## amorphous In-Zn oxide (In:Zn = 2:1), In atom (bonded to 5 O; 2.90 Å from the defect) at interstitial H (charge -1; as a hydroxyl; nearest metals Zn at 2.5 Å, In at 2.6 Å, In at 2.6 Å, Zn at 2.7 Å and In at 2.9 Å)
HSE06 on r2SCAN geometries results
remark: such values missed their lab check, which had only other elements; a learned potential made the glass; it may ionize in a larger cell; metals trap two of the electrons, and in HSE06 such forms are almost never as stable as charge +1; includes a lasting rearrangement of the glass
quadrupole coupling C_Q of ¹¹⁵In: 68 MHz